DFT results

PBEsol+DMFT run on NbNO (#109) finished: largest screened d-shell local moment in the paramagnetic phase = 0.000 Bohr magnetons, max. d-shell μ_inst = 1.446 Bohr magnetons
PBEsol+DMFT run on Sr2Fe2OS2H2 (I4/mmm), on the lattice of Sr2Fe2OS2F2 finished: largest screened d-shell local moment in the paramagnetic phase = 3.790 Bohr magnetons, max. d-shell μ_inst = 3.820 Bohr magnetons
PBEsol+DMFT run on Nb2WMo (C2/m) finished: largest screened d-shell local moment in the paramagnetic phase = 0.038 Bohr magnetons, max. d-shell μ_inst = 1.752 Bohr magnetons, quasiparticle mass enhancement = 1.069
PBEsol+DMFT run on PbNi2Sn2O7 (I4/mmm) (remark: not the ground state) finished: largest screened d-shell local moment in the paramagnetic phase = 1.885 Bohr magnetons, max. d-shell μ_inst = 1.915 Bohr magnetons
PBEsol+DMFT run on Sn2WMoS8 (#156) finished: largest screened d-shell local moment in the paramagnetic phase = 0.000 Bohr magnetons, max. d-shell μ_inst = 1.756 Bohr magnetons, quasiparticle mass enhancement = 1.046
PBEsol+DMFT run on Ni2AuIn (#123) finished: largest screened d-shell local moment in the paramagnetic phase = 0.096 Bohr magnetons, max. d-shell μ_inst = 0.976 Bohr magnetons, quasiparticle mass enhancement = 1.479
PBEsol+DMFT run on Sc3Ru3Ge2Si (P-62m) finished: largest screened d-shell local moment in the paramagnetic phase = 0.079 Bohr magnetons, max. d-shell μ_inst = 1.447 Bohr magnetons, quasiparticle mass enhancement = 1.095
PBEsol+DMFT run on cubic perovskite strontium ferrate(IV) (#221), uniaxially strained by +4.5% along [001] finished: largest screened d-shell local moment in the paramagnetic phase = 3.726 Bohr magnetons, max. d-shell μ_inst = 3.890 Bohr magnetons
PBEsol+DMFT run on NiCu3Al2 (P-3m1) finished: largest screened d-shell local moment in the paramagnetic phase = 0.235 Bohr magnetons, max. d-shell μ_inst = 1.005 Bohr magnetons, quasiparticle mass enhancement = 1.531
PBEsol+DMFT run on HfNb3C4 (Pm-3m) finished: largest screened d-shell local moment in the paramagnetic phase = 0.045 Bohr magnetons, max. d-shell μ_inst = 1.651 Bohr magnetons, quasiparticle mass enhancement = 1.050
PBEsol+DMFT run on Mn2Al (#140) (remark: not the ground state) finished: largest screened d-shell local moment in the paramagnetic phase = 0.739 Bohr magnetons, max. d-shell μ_inst = 2.148 Bohr magnetons, quasiparticle mass enhancement = 1.862
PBEsol+DMFT run on Hf2Ti2GeSi (#99) finished: largest screened d-shell local moment in the paramagnetic phase = 0.277 Bohr magnetons, max. d-shell μ_inst = 1.654 Bohr magnetons, quasiparticle mass enhancement = 1.222
PBEsol+DMFT run on LiNaNb2Se6 (Pmm2) finished: largest screened d-shell local moment in the paramagnetic phase = 0.083 Bohr magnetons, max. d-shell μ_inst = 1.682 Bohr magnetons, quasiparticle mass enhancement = 1.040
PBEsol+DMFT run on V7Cu (Im-3m) finished: largest screened d-shell local moment in the paramagnetic phase = 0.415 Bohr magnetons, max. d-shell μ_inst = 1.959 Bohr magnetons, quasiparticle mass enhancement = 1.396
PBEsol+DMFT run on Fe2Ni3Ag (#123) finished: largest screened d-shell local moment in the paramagnetic phase = 2.235 Bohr magnetons, max. d-shell μ_inst = 2.581 Bohr magnetons
PBEsol+DMFT run on NaRhSe2 (#166) finished: largest screened d-shell local moment in the paramagnetic phase = 0.032 Bohr magnetons, max. d-shell μ_inst = 1.163 Bohr magnetons
PBEsol+DMFT run on L10 iron platinum (#123), uniaxially strained by +2% along [100] finished: largest screened d-shell local moment in the paramagnetic phase = 2.711 Bohr magnetons, max. d-shell μ_inst = 2.899 Bohr magnetons
PBEsol+DMFT run on Hf2Ti2O (#123), uniaxially strained by +2% along [110] finished: largest screened d-shell local moment in the paramagnetic phase = 0.155 Bohr magnetons, max. d-shell μ_inst = 1.604 Bohr magnetons, quasiparticle mass enhancement = 1.134
PBEsol+DMFT run on HfTiNbC3 (#107) finished: largest screened d-shell local moment in the paramagnetic phase = 0.048 Bohr magnetons, max. d-shell μ_inst = 1.643 Bohr magnetons, quasiparticle mass enhancement = 1.043
PBEsol+DMFT run on IrNi5 (#65), (010) in-plane biaxial strain of -2.25% finished: largest screened d-shell local moment in the paramagnetic phase = 0.217 Bohr magnetons, max. d-shell μ_inst = 1.057 Bohr magnetons, quasiparticle mass enhancement = 1.669
PBEsol+DMFT run on MgV3N (Pm-3m) finished: largest screened d-shell local moment in the paramagnetic phase = 0.574 Bohr magnetons, max. d-shell μ_inst = 2.007 Bohr magnetons, quasiparticle mass enhancement = 1.585
PBEsol+DMFT run on Mo6PtAg (#200) finished: largest screened d-shell local moment in the paramagnetic phase = 0.116 Bohr magnetons, max. d-shell μ_inst = 1.776 Bohr magnetons, quasiparticle mass enhancement = 1.115
PBEsol+DMFT run on VGaO3 (#148), constrained to the VAlO3 lattice finished: largest screened d-shell local moment in the paramagnetic phase = 1.904 Bohr magnetons, max. d-shell μ_inst = 2.134 Bohr magnetons
PBEsol+DMFT run on half-Heusler TiRhSb (#216) finished: largest screened d-shell local moment in the paramagnetic phase = 0.044 Bohr magnetons, max. d-shell μ_inst = 1.585 Bohr magnetons
PBEsol+DMFT run on WVS3Se (#156) finished: largest screened d-shell local moment in the paramagnetic phase = 0.497 Bohr magnetons, max. d-shell μ_inst = 1.820 Bohr magnetons, quasiparticle mass enhancement = 1.471
PBEsol+DMFT run on Sn2WMoSe8 (#156) finished: largest screened d-shell local moment in the paramagnetic phase = 0.051 Bohr magnetons, max. d-shell μ_inst = 1.796 Bohr magnetons, quasiparticle mass enhancement = 1.005
PBEsol+DMFT run on PtRh2Cd (#65), constrained to the PtRh2Zn lattice finished: largest screened d-shell local moment in the paramagnetic phase = 0.100 Bohr magnetons, max. d-shell μ_inst = 1.185 Bohr magnetons, quasiparticle mass enhancement = 1.155
PBEsol+DMFT run on Ti2AlC MAX phase (#194) finished: largest screened d-shell local moment in the paramagnetic phase = 0.099 Bohr magnetons, max. d-shell μ_inst = 1.554 Bohr magnetons, quasiparticle mass enhancement = 1.102
PBEsol+DMFT run on ScTiSnN (P-3m1) finished: largest screened d-shell local moment in the paramagnetic phase = 0.141 Bohr magnetons, max. d-shell μ_inst = 1.574 Bohr magnetons, quasiparticle mass enhancement = 1.127
PBEsol+DMFT run on ZrMoN (#129) finished: largest screened d-shell local moment in the paramagnetic phase = 0.000 Bohr magnetons, max. d-shell μ_inst = 1.736 Bohr magnetons, quasiparticle mass enhancement = 1.073
PBEsol+DMFT run on Ca5VO6 (C2/m), +2% uniaxial strain along [010] (remark: not the ground state) finished: largest screened d-shell local moment in the paramagnetic phase = 2.939 Bohr magnetons, max. d-shell μ_inst = 3.006 Bohr magnetons
PBEsol+DMFT run on CrMn2Si (Fm-3m) finished: largest screened d-shell local moment in the paramagnetic phase = 0.295 Bohr magnetons, max. d-shell μ_inst = 1.891 Bohr magnetons, quasiparticle mass enhancement = 1.392